{"compound": "MFM capacitor at 0 V (ferroelectric: tetragonal P4mm BaTiO3 (001), both electrodes: Pt (001))", "system": "17 cation planes thick, ending in BaO, at -3% biaxial strain, fcc Pt strained to fit the film, single domain, at the interface that the polarization points away from", "method": "r2SCAN+rVV10", "remark": "not checked against measurements; an interface reacted", "density of atomic contacts across the interface between film-side O and electrode-side Pt [per nm²]": 6.8, "shortest contact distance between film O and electrode Pt atoms [Å]": 2.04, "average O(film)–Pt(electrode) bond length [Å]": 2.04, "density of atomic contacts across the interface between film-side Ba and electrode-side Pt [per nm²]": 33.8, "shortest contact distance between film Ba and electrode Pt atoms [Å]": 2.99, "average Ba(film)–Pt(electrode) bond length [Å]": 3.59}
{"compound": "metal-ferroelectric-metal stack of (111)-oriented Pca2_1 Hf0.5Zr0.5O2 and Pt(111) electrodes at zero bias", "system": "4 cation planes thick, ordered alloy, fcc Pt strained to fit the film, abrupt single-domain model, polarization counted from cubic fluorite, at the interface that the polarization points away from", "method": "r2SCAN+rVV10", "remark": "not checked against measurements; an electrode reconstructed", "density of atomic contacts across the interface between film-side O and electrode-side Pt [per nm²]": 6.6, "shortest contact distance between film O and electrode Pt atoms [Å]": 2.02, "average O(film)–Pt(electrode) bond length [Å]": 2.10, "density of atomic contacts across the interface between film-side Hf and electrode-side Pt [per nm²]": 13.3, "shortest contact distance between film Hf and electrode Pt atoms [Å]": 3.05, "average Hf(film)–Pt(electrode) bond length [Å]": 3.45}
{"compound": "MFM capacitor at V = 0 (film: Pca21 HfO2 (001), both electrodes: Pt (111))", "system": "8 cation planes thick, fcc Pt strained to fit the film, abrupt single-domain model, polarization counted from cubic fluorite, at the interface that the polarization points away from", "method": "r2SCAN+rVV10", "remark": "not checked against measurements; the electrode is strained by up to 6.2%; an electrode reconstructed", "density of atomic contacts across the interface between film-side O and electrode-side Pt [per nm²]": 7.6, "shortest contact distance between film O and electrode Pt atoms [Å]": 1.99, "average O(film)–Pt(electrode) bond length [Å]": 2.00, "density of atomic contacts across the interface between film-side Hf and electrode-side Pt [per nm²]": 22.9, "shortest contact distance between film Hf and electrode Pt atoms [Å]": 3.35, "average Hf(film)–Pt(electrode) bond length [Å]": 3.53}